At the DFT (r2SCAN) level, Fe2Rh2Pt5 (Fmmm, No. 69) shows a volume per atom of 14.5 A^3/atom. According to PET-OMat-S (machine-learned potential), YScCu2 (P4/mmm, No. 123) has a volume per atom of 19.0 A^3/atom.